Calculated properties

RbPrSe2 (R-3m); MS1; degree of spin polarisation around E<sub>F</sub> 100 %
BiCuO<sub>2</sub> (R-3m); DFT (PBEsol); bulk modulus K 107 GPa
C<sub>5</sub>H<sub>13</sub>O<sub>3</sub>P (P2<sub>1</sub>/c), external pressure of 1 GPa; r²SCANh; theoretical energy gap 6.71 eV
Mo<sub>3</sub>Cu (Pm-3n); PET-OMAD-S (machine-learned potential); V/N 14.3 Å³/atom
CdHfF6 (P4/mmm), P4/mmm order with 33% unlike pairs; mTASK; threshold energy for strong absorption (10 per micrometer) 8.140 eV; reflectance at 589 nm 1.861 %; refractive index at 589 nm 1.316; Im(ñ) at 589 nm 0.000; refractive index at 193 nm 1.402; Im(ñ) at 193 nm 0.001
CH7N7O4 (Pc), +1.5% biaxial strain in the (001) plane; r²SCAN+D3(BJ) (remark: doubtful); harmonic average of the effective mass of holes over crystal directions 5.028 m₀
V<sub>2</sub>SnO<sub>6</sub> (C2/c); r2SCAN meta-GGA; theoretical minimum direct energy gap 0.467 eV
C26H12F2N2O4 (P21/c), at 1 GPa; HSE06+D3; maximum first-shell bond length around hydrogen 1.082 angstrom; ΔV/V<sub>0</sub> -7.206 %
tetragonal NiPtRu$_2$N (P4/mmm), under an applied pressure of 10 GPa; r2SCAN meta-GGA; elastic stiffness coefficient c<sub>33</sub> 454.4 GPa; elastic stiffness coefficient c<sub>44</sub> 102.2 GPa; Poisson's ratio from the Hill-averaged bulk and shear moduli 0.342; aggregate compressional wave velocity V<sub>P</sub> 6.058 km/s; v<sub>t</sub> (polycrystal) 2.968 km/s; Debye temperature from elastic constants 436.5 K
C3H9ClSi (P21/m), +1% biaxial strain in the (100) plane; HSE06+D3 (remark: doubtful); harmonic average of the effective mass of holes over crystal directions 2.252 m₀
Cs<sub>3</sub>CrO<sub>8</sub> (I-42m); revTPSS; magnetic moment per atom 0.08 μB per atom
SrHfPb2O6 (F-43m); LDA (VWN); theoretical minimum direct energy gap 2.645 eV
FeNiF<sub>6</sub> (R-3); r2SCAN meta-GGA; V/N 11.6 Å³/atom
MgInSnSb (P4mm), uniaxially strained by -0.75% along [001]; PET-MAD-S 1.6 (machine-learned potential); ΔE vs. the undeformed cell 0.327 meV atom⁻¹; uniaxial stress (tension positive) -0.321 GPa
TcPt<sub>3</sub>O<sub>6</sub> (Cmmm); r2SCAN meta-GGA; V/N 11.3 Å³/atom
ordered InP<sub>0.5</sub>As<sub>0.5</sub> (Pm), (100) in-plane biaxial strain of +0.5%; GFN1-xTB (tight binding); V/N 27.4 Å³/atom